[SOGGA11] TlInCl6 (space group No. 148): wavenumber of the lowest-lying optical phonon at the Brillouin zone centre (negative if imaginary) = 51.00 cm^-1, mean electronic dielectric constant ε∞ = 4.135, directionally averaged long-wavelength refractive index = 2.033
[MACE-MPA-0 (machine-learned potential)] Ca4PSe2Cl (space group No. 139): wavenumber of the lowest-lying optical phonon at the Brillouin zone centre (negative if imaginary) = 87.84 cm^-1
[SevenNet-0 (machine-learned potential)] Cr4AuGeC2 (space group P-6m2): wavenumber of the lowest-lying optical phonon at the Brillouin zone centre (negative if imaginary) = 70.09 cm^-1
[MACE-MPA-0 (machine-learned potential)] HfBa3GeO7 (space group No. 107): wavenumber of the lowest-lying optical phonon at the Brillouin zone centre (negative if imaginary) = -179.7 cm^-1
[MACE-MPA-0 (machine-learned potential)] LaZrPd6 (space group P4/mmm): wavenumber of the lowest-lying optical phonon at the Brillouin zone centre (negative if imaginary) = 80.63 cm^-1
[DFT (r2SCAN)] antifluorite Mg2Si, uniaxial [111] strain of +1.6%: wavenumber of the lowest-lying optical phonon at the Brillouin zone centre (negative if imaginary) = 259.8 cm^-1
[MACE-MPA-0 (machine-learned potential)] NbZrGe (space group No. 139): wavenumber of the lowest-lying optical phonon at the Brillouin zone centre (negative if imaginary) = 101.8 cm^-1
[DFT (LDA)] XeF2 (space group No. 139), at a pressure of 8 GPa: wavenumber of the lowest-lying optical phonon at the Brillouin zone centre (negative if imaginary) = 201.0 cm^-1
[DFT (PBEsol)] MnFe4Co2Ni (space group I4/mmm): wavenumber of the lowest-lying optical phonon at the Brillouin zone centre (negative if imaginary) = 96.76 cm^-1
[WC] InLiGeSe4 (space group No. 82): wavenumber of the lowest-lying optical phonon at the Brillouin zone centre (negative if imaginary) = 63.85 cm^-1
[PET-OMAD-S (machine-learned potential)] Ga3Al2P4As (space group No. 160): wavenumber of the lowest-lying optical phonon at the Brillouin zone centre (negative if imaginary) = 52.28 cm^-1
[PET-OMAD-S (machine-learned potential)] Ru2BaSbP (space group No. 107): wavenumber of the lowest-lying optical phonon at the Brillouin zone centre (negative if imaginary) = 83.93 cm^-1
[PET-OMat-S (machine-learned potential)] CaLa2Zn6 (space group P6/mmm): wavenumber of the lowest-lying optical phonon at the Brillouin zone centre (negative if imaginary) = 62.95 cm^-1
[MACE-MPA-0 (machine-learned potential)] Mo2CrVC2N2 (space group No. 164): wavenumber of the lowest-lying optical phonon at the Brillouin zone centre (negative if imaginary) = 62.74 cm^-1
[DFT (r2SCAN)] TiCo2NiO6 (space group No. 146): wavenumber of the lowest-lying optical phonon at the Brillouin zone centre (negative if imaginary) = -246.7 cm^-1
[MACE-MPA-0 (machine-learned potential)] Cu3Pt5 (space group No. 123): wavenumber of the lowest-lying optical phonon at the Brillouin zone centre (negative if imaginary) = 45.34 cm^-1
[MACE-MPA-0 (machine-learned potential)] LaZrCo2Ge2 (space group P-3m1): wavenumber of the lowest-lying optical phonon at the Brillouin zone centre (negative if imaginary) = 91.51 cm^-1
[DFT (PBEsol)] La2Cu2S5 (space group P42/m): wavenumber of the lowest-lying optical phonon at the Brillouin zone centre (negative if imaginary) = 61.83 cm^-1
[rVV10] C22H15F2O6P (space group No. 1): wavenumber of the lowest-lying optical phonon at the Brillouin zone centre (negative if imaginary) = 22.39 cm^-1
[PET-OMat-S (machine-learned potential)] Al5Pt4Ta (space group No. 123): wavenumber of the lowest-lying optical phonon at the Brillouin zone centre (negative if imaginary) = 41.30 cm^-1
[PET-OMat-S (machine-learned potential)] CoCu6 (space group R-3): wavenumber of the lowest-lying optical phonon at the Brillouin zone centre (negative if imaginary) = 142.4 cm^-1
[rVV10] C3H12GaN (space group No. 160), at a pressure of 4 GPa: wavenumber of the lowest-lying optical phonon at the Brillouin zone centre (negative if imaginary) = -212.7 cm^-1
[PET-OMat-S (machine-learned potential)] CrInCs2Cl6 (space group No. 225) (remark: not the ground state): wavenumber of the lowest-lying optical phonon at the Brillouin zone centre (negative if imaginary) = 16.13 cm^-1
[MACE-MPA-0 (machine-learned potential)] Ni5RhWTa (space group No. 38): wavenumber of the lowest-lying optical phonon at the Brillouin zone centre (negative if imaginary) = 76.31 cm^-1